Zr2Al2O7 in non-crystalline form, reaction Zr-O + NH3 → Zr-NH2 + H-O of one molecule with one Zr-O bond, at one representative 2.02 Å Zr–O bond, attacked Zr coordinated by 7 O, leaving O by 1 Al and 2 Zr at 106° and 121° to that bond
functional: rev-vdW-DF2 on r2SCAN+rVV10 geometries
remark: the same calculation in r2SCAN+rVV10 missed its lab check on reaction energies; a learned potential made the glass; other bonds change too; the search is unsure in glasses with a metal; the attacked bond doesn't fully break; includes a lasting rearrangement of the glass
reaction energy relative to the gas-phase molecule and the pristine glass (negative = exothermic): 2.20 eV

SiH3CH3(ad) → SiH2CH3(ad) + H(ad) on Ni/Si-terminated NiSi(111) precovered with 2.6 × 10¹⁴ Si atoms/cm², lateral cell area: 1.16 nm²
functional: RPBE//rev-vdW-DF2
remark: not checked against measurements
surface reaction energy ΔE, each adsorbate in its own cell: -0.71 eV

SiH4* → SiH3* + H* step on RhSi(011) with Si termination, MnP prototype, axes b < a < c, and 8.8 Cl per nm² preadsorbed, lateral cell area: 1.58 nm²
functional: rev-vdW-DF2
remark: not checked against measurements
surface reaction energy ΔE, each adsorbate in its own cell: -1.06 eV

α-cristobalite SiO2(101) with 4.9 single silanols per nm², reaction O-H* + O-AlMe(OiPr)* → (O)2Al(OiPr)* + CH4 (later ligand exchange; following O-H* + AlMe2(OiPr) → O-AlMe(OiPr)* + CH4; the grafted Al is bonded to one O and one OH of the surface), 1.63 nm² cell
functional: rev-vdW-DF2//r2SCAN+rVV10
remark: not checked against measurements
E(separated products) − E(initial state): -0.51 eV
E_adsorbed products − E_reactants, before desorption: -0.66 eV
desorption energy E_des of the gaseous product: 0.14 eV

the reaction cyclo[C(CH2CH3)CH2CH2CH2CH2]* → cyclo[C(CH2CH3)CH2CH2CH2CH]* + H* on Co/Si-terminated CoSi2(110)
functional: optB88-vdW//rev-vdW-DF2
remark: not checked against measurements
surface reaction energy ΔE, each adsorbate in its own cell: -0.17 eV

Cl-transfer step Al(N(CH3)2)3* + CuCl* → Al(N(CH3)2)3Cl* + Cu* on Al/Cu-terminated η2-CuAl(001) (b < c < a axis setting)
functional: r2SCAN+rVV10//rev-vdW-DF2
remark: this method puts whole depositions too far uphill
surface reaction energy ΔE, each adsorbate in its own cell: 0.03 eV

surface reaction SiF3N(CH3)2* → N(CH3)2* + SiF3* on the Si termination of HfSi(210) indexed with b < c < a
functional: rev-vdW-DF2
remark: not checked against measurements
surface reaction energy ΔE, each adsorbate in its own cell: -0.29 eV

the reaction CH3CHOH* → CH3CHO* + H* on Pt(111)
functional: rev-vdW-DF2
remark: not checked against measurements
surface reaction energy ΔE, each adsorbate in its own cell: 0.34 eV

the reaction SiH4* → SiH3* + H* on Si-terminated PtSi(011) (axes b < a < c) precovered with 17.7 Pt per nm², 1.58 nm² cell
functional: RPBE//rev-vdW-DF2
remark: not checked against measurements; an adsorbed state may be short-lived; it may split as it lands; a bond is so stretched that an adsorbate may be little more than its pieces
surface reaction energy ΔE, each adsorbate in its own cell: -1.68 eV

elementary step ZrCl4(ads) + AlCl2(ads) → AlCl3(ads) + ZrCl3(ads) on Al-terminated D0_23 ZrAl3(110)
functional: optB88-vdW//rev-vdW-DF2
remark: this method puts whole depositions too far uphill
surface reaction energy ΔE, each adsorbate in its own cell: 0.48 eV

α-AlF3(01-12), 5c site, ligand transfer F* + SiBr4 → Br* + SiFBr3, which hands Br to a top Al atom (originally bonded to 5 F), A = 1.92 nm² per surface cell
functional: rev-vdW-DF2//r2SCAN+rVV10
remark: not checked against measurements; the ligand ends on another atom
E_rxn, isolated reactants to isolated products: -0.10 eV
desorption energy (E_des) of the gas-phase product: 0.09 eV

a-HfO2 with 6.7 F/nm², etch step *HfF4 + HCl(g) → *HfF4-Cl + H (on 1 O), where Cl is shared with Hf (HCl splitting its H-Cl bond), seven-coordinate hafnium site, initial bond distances 1.96, 2.03, 2.03 Å to oxygen and 2.16, 2.18, 2.25, 2.43 Å to fluorine, 1.19 nm² cell
functional: RPBE//r2SCAN+rVV10
remark: not checked against measurements; one patch of a glass that a learned potential made; one site of one small amorphous model; other bonds change too; the product isn't quite the equation's; the surface is metastable, as it has a lower form
reaction energy referenced to the separated reactants: -0.50 eV

step from cyclo[CH2CHCHCH2CHCHCHCH]* and O* (initial state) to cyclo[CH2CHCHCHCHCHCHCH]* and OH* (final state) on the Rh(100) facet
functional: optB88-vdW//rev-vdW-DF2
remark: not checked against measurements
surface reaction energy ΔE, each adsorbate in its own cell: -0.52 eV

surface reaction TiF4(ads) + SiH3(ads) → TiF3(ads) + SiH3F(ads) on Si/Ti-terminated Ti5Si3(0001)
functional: rev-vdW-DF2
remark: this method puts whole depositions too far uphill; the program warned about an electronic state
surface reaction energy ΔE, each adsorbate in its own cell: -0.19 eV

reaction cyclo[CH2CH2CH2CHCH]* → cyclo[CH2CH2CHCHCH]* + H* on Si-terminated ZrSi2(021) (axes c < a < b)
functional: r2SCAN+rVV10//rev-vdW-DF2
remark: not checked against measurements
surface reaction energy ΔE, each adsorbate in its own cell: 0.06 eV

the reaction CH2NH* → CH2N* + H* on Al/Cu-terminated θ-CuAl2(101)
functional: optB88-vdW//rev-vdW-DF2
remark: not checked against measurements
surface reaction energy ΔE, each adsorbate in its own cell: 0.01 eV

surface reaction CF(ad) → C(ad) + F(ad) on Ru(0001) with coadsorbed iodine at 5.9 atoms/nm², lateral cell area: 1.02 nm²
functional: rev-vdW-DF2
remark: not checked against measurements
surface reaction energy ΔE, each adsorbate in its own cell: -0.15 eV

H/InN(0001), reaction Al(CH3)3(g) + H* → Al(CH3)2* + CH4(g) (exchange with a surface group; the molecule's C atom bonds to the surface group's H atom, and the rest of the molecule stays on the surface) at a surface In atom, fractional H surface coverage 0.75, slab supercell with 1.30 nm² surface area per side
functional: RPBE//r2SCAN+rVV10
remark: not checked against measurements; a carrier lies partly on the slab's underside; the product isn't quite the equation's
reaction energy to the adsorbed product state, referenced to the separated reactants, before desorption: -0.71 eV

Ge(100)-(2×1):H with one H per dimer atom, etch step (*Ge)2(*GeH)Ge• + F2(g) → (*Ge)2(*GeH)GeF + F(g) (the dangling bond taking F from F2), 1.28 nm² slab model
functional: rev-vdW-DF2//r2SCAN+rVV10
remark: not checked against measurements; other bonds change too
E(separated products) − E(separated reactants): -2.69 eV
E(adsorbed products) − E(separated reactants): -6.22 eV
desorption energy of the gas-phase product: 3.54 eV

otherwise clean InP(110) surface, reaction CH3* → CH2* + H* (decomposition of an adsorbed fragment; the group's H moves to a surface P atom that is three or more bonds from its site, and its C atom bonds to a surface In atom that is two bonds from its site) at two bonded surface atoms (In-CH3 and P-H), lateral cell area of 1.47 nm²
functional: RPBE//r2SCAN+rVV10
remark: not checked against measurements
net energy change on reaction, ΔE: 1.95 eV
reaction energy into the product at the optimal site identified: 0.89 eV

the reaction Hf(NH)F3* → Hf(HF)NF2* on Hf/N-terminated HfN(100)
functional: optB88-vdW//rev-vdW-DF2
remark: this method puts whole depositions too far uphill
surface reaction energy ΔE, each adsorbate in its own cell: 3.04 eV

2×1-reconstructed 3C-SiC(001) surface, otherwise fully H-terminated, reaction H(g) + F* → HF(g) (abstraction by a radical) at a surface Si atom, H on an adjacent Si, 1.52 nm² surface cell
functional: r2SCAN+rVV10
remark: not checked against measurements
energy of reaction between isolated reactants and isolated products: 0.31 eV

the reaction CH3NC* → CH3N* + C* on Sc/Si-terminated ScSi(010) (axes c < a < b)
functional: rev-vdW-DF2
remark: not checked against measurements
surface reaction energy ΔE, each adsorbate in its own cell: 0.56 eV

Al3O3N in non-crystalline form, reaction Al-O + HCl → Al-Cl + H-O of one molecule with one Al-O bond, a single 1.7 Å bond, picked for its low product energy, between the attacked Al (bound to 4 O) and the leaving O (bound to 2 Al, bond angle 166°)
functional: r2SCAN on r2SCAN+rVV10 geometries
remark: the same calculation in r2SCAN+rVV10 missed its lab check on reaction energies; a learned potential made the glass; other bonds change too; the search is unsure in glasses with a metal; the molecule falls apart with no barrier; the attacked bond doesn't fully break
reaction energy relative to the gas-phase molecule and the pristine glass (negative = exothermic): 0.46 eV

the reaction iPr-amd* → CH3CH(CH3)NC(CH3)NC(CH3)CH3* + H* on Al-terminated Ni2Al3(10-11), iPr-amd: N,N'-diisopropylacetamidinate
functional: r2SCAN+rVV10//rev-vdW-DF2
remark: not checked against measurements
surface reaction energy ΔE, each adsorbate in its own cell: -0.11 eV

dissociation of adsorbed Si3H8 into adsorbed SiH3SiHSiH3 and H on CO-precovered Co/Si-terminated CoSi(100) (3.4 CO/nm²), lateral cell area: 1.17 nm²
functional: rev-vdW-DF2
remark: not checked against measurements; it may split as it lands; an adsorbate has partly split
surface reaction energy ΔE, each adsorbate in its own cell: -1.03 eV

elementary step Ti(CH3)Cl3* + AlH3* → Ti(CH3)Cl2* + AlH3Cl* on Al-terminated Al3Ti(110)
functional: rev-vdW-DF2
remark: this method puts whole depositions too far uphill
surface reaction energy ΔE, each adsorbate in its own cell: 0.24 eV

cleavage of hydrogen from surface-bound CHCHCCHCH, with CHCHCCHC and H both staying adsorbed, on NiAl(100) terminated by aluminum
functional: r2SCAN+rVV10//rev-vdW-DF2
remark: not checked against measurements
surface reaction energy ΔE, each adsorbate in its own cell: 0.98 eV

hexagonal wurtzite ZnO(0001) surface hydroxylated with 5.6 bridge-bonded OH per nm², reaction O-SnBr3* + H2O → O-SnBr2(OH)* + HBr (co-reactant's ligand exchange; following O-H* + SnBr4 → O-SnBr3* + HBr; the grafted Sn is bonded to one O and one OH of the surface), lateral cell area of 1.08 nm²
functional: ωB97M-V//r2SCAN+rVV10
remark: not checked against measurements; other bonds change too; the polar slab has an unscreened field; the reference surface relaxed to a lower form
energy of reaction between isolated reactants and isolated products: 0.60 eV

reaction CH3CH(CH3)CH3* → CH3CH(CH2)CH3* + H* on Al-terminated γ-TiAl(110) precovered with 4.4 Al(CH3) per nm², lateral cell area: 1.37 nm²
functional: r2SCAN+rVV10//rev-vdW-DF2
remark: not checked against measurements; the slab's lower magnetic state isn't used
surface reaction energy ΔE, each adsorbate in its own cell: 0.95 eV

amorphous hydrogenated carbon (a-C:H) containing 36 at.% hydrogen (C96H54 model), reaction C=C + HCl → C(Cl)-CH of one molecule with one C=C bond, average of 3 typical bonds
functional: r2SCAN+rVV10
remark: this method missed its lab check on reaction energies; the glass is a bond-switching model
reaction energy relative to the gas-phase molecule and the pristine glass (negative = exothermic): 1.14 eV

B/P co-doped amorphous silica (3 B and 2 P per 14 Si, Si28B6P4O75 supercell), reaction Si-O + HBr → Si-Br + H-O of one molecule with one Si-O bond, one 1.62 Å bond chosen for a low-energy saddle point, first coordination shell 4 O around the attacked Si and 1 B + 1 Si around the leaving O, whose bond angle is 123°
functional: r2SCAN+rVV10
remark: this method missed its lab check on reaction energies; the glass is a bond-switching model; other bonds change too
reaction energy relative to the gas-phase molecule and the pristine glass (negative = exothermic): 0.54 eV